Computed values

compound; symmetry; case; theory; remark; result; experiment
BiTeCl (bismuth telluride chloride); #186; Se incorporated on the Cl sublattice (SeCl), 1 in 8; optB88-vdW; doubtful: the moment doesn't fit the electron count, so bands are partly filled on this k-mesh; "total spin moment m_s of the cell 0.810 μ_B; maximum spin magnetic moment on a single atom 0.280 μ_B"; -
Pt3Pd2; #166; (10-11) slab, 7.1 Å film; DFT (PBE); -; DOS near E_F (about ±0.2 eV) 1.796 states/eV per atom; -
ZnSiN2 (zinc silicon nitride); #160; -; DFT (PBEsol); doubtful; static dielectric constant ε_0 10.9; -
CoNi3; #194; (0001) slab, 4.0 Å film; EAM (force field); -; surface energy γ 2.44 J m-2; -
zinc-blende beryllium selenide; -; neutral Se vacancy defect (VSe), 32-atom cell; PBE0; -; "calculated largest spacing between adjacent energy levels near the Fermi level 3.284 eV; calculated electronic gap between occupied and empty levels 3.284 eV"; undoped BeSe (adamantine, F-43m): band gap = 4.3 eV (300 K)
Ru3Ga4; #12; (001) slab, 4.8 Å film; DFT (PBE); doubtful: it includes the strain energy of another functional's geometry; surface energy γ 1.34 J m-2; -
GaNO4; I-4; Sn substituting for Ga, 1 in 4; DFT (PBEsol); -; ΔE_sub 2.17 eV; -
WHfS2Se2; #6; -; r²SCAN+D3(BJ); -; DOS near E_F (about ±0.4 eV) 0.478 states/eV per atom; -
Cu4InGa3O8; #10; neutral In-on-Ga antisite defect (InGa) (site 2 of 3), 32-atom cell; HSE06 hybrid DFT; -; "calculated largest spacing between adjacent energy levels near the Fermi level 2.149 eV; calculated electronic gap between occupied and empty levels 2.149 eV"; -
Ga2Al2PSb3; #160; -; DFT (PBEsol); -; DOS near E_F (about ±0.4 eV) 0.055 states/eV per atom; -
PtPd5Si3; #38; -; DFT (PBEsol); -; DOS near E_F (about ±0.4 eV) 0.215 states/eV per atom; -
Cd4Se3S; #215; -; PET-OMAD-S (machine-learned potential); -; volume per atom 27.3 Å³/atom; -